{"formula": "CsZn2CrI8", "sg": "R-3", "xc": "r2SCAN+U+rVV10", "EFG V_zz (Cs) [×10²¹ V/m²]": 5.28, "electric field gradient asymmetry η at the cesium nucleus": 0.00, "Cs quadrupolar coupling constant C_Q (absolute value) [MHz]": 0.438, "highest Cs NQR frequency [MHz]": 0.094, "EFG V_zz (Zn) [×10²¹ V/m²]": -2.86, "electric field gradient asymmetry η at the zinc nucleus": 0.00}
{"formula": "Cs2Pb2TeS2", "sg": "C2/m", "xc": "r2SCAN+rVV10", "EFG V_zz (Te) [×10²¹ V/m²]": 30.6, "electric field gradient asymmetry η at the tellurium nucleus": 0.07, "EFG V_zz (S) [×10²¹ V/m²]": 4.00, "electric field gradient asymmetry η at the sulfur nucleus": 0.49, "S quadrupolar coupling constant C_Q (absolute value) [MHz]": 6.71, "highest S NQR frequency [MHz]": 3.48}
{"formula": "Ac2NpO6", "sg": "#58", "xc": "r2SCAN+U", "EFG V_zz (Ac) [×10²¹ V/m²]": 25.2, "electric field gradient asymmetry η at the actinium nucleus": 0.73}
{"formula": "Fr2RbScI6", "sg": "Fm-3m", "xc": "r2SCAN+rVV10", "EFG V_zz (Fr) [×10²¹ V/m²]": 0.00, "EFG V_zz (Rb) [×10²¹ V/m²]": 0.00, "EFG V_zz (Sc) [×10²¹ V/m²]": 0.00, "EFG V_zz (I) [×10²¹ V/m²]": 16.5, "electric field gradient asymmetry η at the iodine nucleus": 0.00, "I quadrupolar coupling constant C_Q (absolute value) [MHz]": 274}
{"formula": "Sc2Ir5B2P", "sg": "#127", "xc": "r2SCAN", "EFG V_zz (Sc) [×10²¹ V/m²]": 2.86, "electric field gradient asymmetry η at the scandium nucleus": 0.07, "Sc quadrupolar coupling constant C_Q (absolute value) [MHz]": 15.2, "highest Sc NQR frequency [MHz]": 3.26, "EFG V_zz (B) [×10²¹ V/m²]": -0.49, "electric field gradient asymmetry η at the boron nucleus": 0.29}
{"formula": "Na2LiTaS4", "sg": "#111", "xc": "r2SCAN+rVV10", "EFG V_zz (Na) [×10²¹ V/m²]": -1.11, "electric field gradient asymmetry η at the sodium nucleus": 0.16, "Na quadrupolar coupling constant C_Q (absolute value) [MHz]": 2.78, "highest Na NQR frequency [MHz]": 1.40, "EFG V_zz (Li) [×10²¹ V/m²]": -0.04, "electric field gradient asymmetry η at the lithium nucleus": 0.00}
{"formula": "Ti4InC2As", "sg": "#187", "xc": "r2SCAN", "EFG V_zz (In) [×10²¹ V/m²]": -24.2, "electric field gradient asymmetry η at the indium nucleus": 0.00, "In quadrupolar coupling constant C_Q (absolute value) [MHz]": 451, "highest In NQR frequency [MHz]": 75.2, "EFG V_zz (C) [×10²¹ V/m²]": 0.21, "electric field gradient asymmetry η at the carbon nucleus": 0.00}
{"formula": "Sr2ScPt3As4", "sg": "#115", "xc": "r2SCAN", "EFG V_zz (Sr) [×10²¹ V/m²]": -0.61, "electric field gradient asymmetry η at the strontium nucleus": 0.93, "Sr quadrupolar coupling constant C_Q (absolute value) [MHz]": 4.47, "highest Sr NQR frequency [MHz]": 0.690, "EFG V_zz (Sc) [×10²¹ V/m²]": 1.68, "electric field gradient asymmetry η at the scandium nucleus": 0.00}
{"formula": "Pb3MnBr8", "sg": "#21", "xc": "r2SCAN+U+rVV10", "EFG V_zz (Mn) [×10²¹ V/m²]": -0.68, "electric field gradient asymmetry η at the manganese nucleus": 0.08, "Mn quadrupolar coupling constant C_Q (absolute value) [MHz]": 5.43, "highest Mn NQR frequency [MHz]": 1.63}
{"formula": "Mg2CoWO6", "sg": "#14", "xc": "r2SCAN+U", "EFG V_zz (Mg) [×10²¹ V/m²]": -1.81, "electric field gradient asymmetry η at the magnesium nucleus": 0.48, "Mg quadrupolar coupling constant C_Q (absolute value) [MHz]": 8.72, "highest Mg NQR frequency [MHz]": 2.51, "EFG V_zz (Co) [×10²¹ V/m²]": 8.75, "electric field gradient asymmetry η at the cobalt nucleus": 0.74}
{"formula": "Li6Fe2O7", "sg": "#2", "xc": "r2SCAN+U", "EFG V_zz (Fe) [×10²¹ V/m²]": 1.90, "electric field gradient asymmetry η at the iron nucleus": 0.58}
{"formula": "rhodium monoboride", "sg": "#62", "xc": "r2SCAN", "EFG V_zz (Rh) [×10²¹ V/m²]": 2.48, "electric field gradient asymmetry η at the rhodium nucleus": 0.78, "EFG V_zz (B) [×10²¹ V/m²]": -0.26, "electric field gradient asymmetry η at the boron nucleus": 0.27, "B quadrupolar coupling constant C_Q (absolute value) [MHz]": 0.251, "highest B NQR frequency [MHz]": 0.127}
{"formula": "K3LiCu2F9", "sg": "#164", "xc": "r2SCAN", "EFG V_zz (Li) [×10²¹ V/m²]": -0.075, "electric field gradient asymmetry η at the lithium nucleus": 0.27, "Li quadrupolar coupling constant C_Q (absolute value) [MHz]": 0.072, "highest Li NQR frequency [MHz]": 0.037, "EFG V_zz (Cu) [×10²¹ V/m²]": -13.5, "electric field gradient asymmetry η at the copper nucleus": 0.02}
{"formula": "Ba3AcIr2O9", "sg": "#194", "xc": "r2SCAN", "EFG V_zz (Ac) [×10²¹ V/m²]": -33.5, "electric field gradient asymmetry η at the actinium nucleus": 0.00}
{"formula": "Na2MnCl4", "sg": "#55", "xc": "r2SCAN+U", "EFG V_zz (Na) [×10²¹ V/m²]": -0.44, "electric field gradient asymmetry η at the sodium nucleus": 1, "Na quadrupolar coupling constant C_Q (absolute value) [MHz]": 1.11, "highest Na NQR frequency [MHz]": 0.643, "EFG V_zz (Mn) [×10²¹ V/m²]": -2.34, "electric field gradient asymmetry η at the manganese nucleus": 0.59}
{"formula": "SbI3Cl8", "sg": "#2", "xc": "r2SCAN+rVV10", "EFG V_zz (Sb) [×10²¹ V/m²]": 10.3, "electric field gradient asymmetry η at the antimony nucleus": 0.42, "Sb quadrupolar coupling constant C_Q (absolute value) [MHz]": 135, "highest Sb NQR frequency [MHz]": 39.2}
{"formula": "C7H5CaNO5", "sg": "#14", "xc": "r2SCAN+rVV10", "EFG V_zz (Ca) [×10²¹ V/m²]": -1.48, "electric field gradient asymmetry η at the calcium nucleus": 0.49, "Ca quadrupolar coupling constant C_Q (absolute value) [MHz]": 1.46, "highest Ca NQR frequency [MHz]": 0.304, "EFG V_zz (N) [×10²¹ V/m²]": -8.71, "electric field gradient asymmetry η at the nitrogen nucleus": 0.25}
{"formula": "Hf3Ni2RhAl3", "sg": "#189", "xc": "r2SCAN", "EFG V_zz (Hf) [×10²¹ V/m²]": 7.84, "electric field gradient asymmetry η at the hafnium nucleus": 0.84, "Hf quadrupolar coupling constant C_Q (absolute value) [MHz]": 639, "highest Hf NQR frequency [MHz]": 127, "EFG V_zz (Ni) [×10²¹ V/m²]": 4.98, "electric field gradient asymmetry η at the nickel nucleus": 0.00}
{"formula": "Cs2NaTlBr6", "sg": "#225", "xc": "r2SCAN+rVV10", "EFG V_zz (Cs) [×10²¹ V/m²]": 0.00, "EFG V_zz (Na) [×10²¹ V/m²]": 0.00, "EFG V_zz (Tl) [×10²¹ V/m²]": 0.00, "EFG V_zz (Br) [×10²¹ V/m²]": 28.9, "electric field gradient asymmetry η at the bromine nucleus": 0.00, "Br quadrupolar coupling constant C_Q (absolute value) [MHz]": 216}
{"formula": "Ca2MnInO5", "sg": "#4", "xc": "r2SCAN+U", "EFG V_zz (Mn) [×10²¹ V/m²]": 7.40, "electric field gradient asymmetry η at the manganese nucleus": 0.03, "Mn quadrupolar coupling constant C_Q (absolute value) [MHz]": 59.0, "highest Mn NQR frequency [MHz]": 17.7, "EFG V_zz (In) [×10²¹ V/m²]": 5.77, "electric field gradient asymmetry η at the indium nucleus": 0.60}
{"formula": "CsPb2HgBr8", "sg": "#2", "xc": "r2SCAN+rVV10", "EFG V_zz (Cs) [×10²¹ V/m²]": 6.25, "electric field gradient asymmetry η at the cesium nucleus": 0.91, "Cs quadrupolar coupling constant C_Q (absolute value) [MHz]": 0.519, "highest Cs NQR frequency [MHz]": 0.101, "EFG V_zz (Pb) [×10²¹ V/m²]": -20.2, "electric field gradient asymmetry η at the lead nucleus": 0.64}
{"formula": "Ba2MgPt2", "sg": "Ibam", "xc": "r2SCAN", "EFG V_zz (Ba) [×10²¹ V/m²]": -3.63, "electric field gradient asymmetry η at the barium nucleus": 0.68, "Ba quadrupolar coupling constant C_Q (absolute value) [MHz]": 20.7, "highest Ba NQR frequency [MHz]": 11.1, "EFG V_zz (Mg) [×10²¹ V/m²]": 1.43, "electric field gradient asymmetry η at the magnesium nucleus": 0.19}
{"formula": "Ti4Ga2CN", "sg": "P-3m1", "xc": "r2SCAN", "EFG V_zz (N) [×10²¹ V/m²]": -0.09, "electric field gradient asymmetry η at the nitrogen nucleus": 0.00, "N quadrupolar coupling constant C_Q (absolute value) [MHz]": 0.046, "highest N NQR frequency [MHz]": 0.035}
{"formula": "Cs3Sm3ZrS8", "sg": "#166", "xc": "r2SCAN+rVV10", "EFG V_zz (Cs) [×10²¹ V/m²]": -15.7, "electric field gradient asymmetry η at the cesium nucleus": 0.33, "Cs quadrupolar coupling constant C_Q (absolute value) [MHz]": 1.30, "highest Cs NQR frequency [MHz]": 0.276, "EFG V_zz (Zr) [×10²¹ V/m²]": 1.11, "electric field gradient asymmetry η at the zirconium nucleus": 0.00}